Within binary-encounter-Bethe (BEB) theory on Hartree-Fock orbitals with an ωB97M-V threshold, gaseous MoCl4(NEt2) (name: tetrachloro(diethylamido)molybdenum) (remark: not checked against measurements; its ionization threshold is unsure; Hartree-Fock's electronic state may differ from DFT's) is found to have an electron-impact total ionization cross section (TICS) at 10 eV of 0.137 Å², an electron-impact total ionization cross section (TICS) at 12 eV of 0.720 Å², an electron-impact total ionization cross section (TICS) at 15 eV of 3.36 Å², an electron-impact total ionization cross section (TICS) at 20 eV of 9.57 Å², an electron-impact total ionization cross section (TICS) at 30 eV of 18.6 Å² and an electron-impact total ionization cross section (TICS) at 50 eV of 26.3 Å².
Within binary-encounter-Bethe (BEB) theory on Hartree-Fock orbitals with an ωB97M-V threshold, gaseous Pd(PF3)3 (name: tris(trifluorophosphine)palladium) (remark: not checked against measurements; Hartree-Fock's electronic state may differ from DFT's) is found to have an electron-impact total ionization cross section (TICS) at 10 eV of 0.0699 Å², an electron-impact total ionization cross section (TICS) at 12 eV of 0.493 Å², an electron-impact total ionization cross section (TICS) at 15 eV of 1.41 Å², an electron-impact total ionization cross section (TICS) at 20 eV of 3.34 Å², an electron-impact total ionization cross section (TICS) at 30 eV of 8.98 Å² and an electron-impact total ionization cross section (TICS) at 50 eV of 15.5 Å².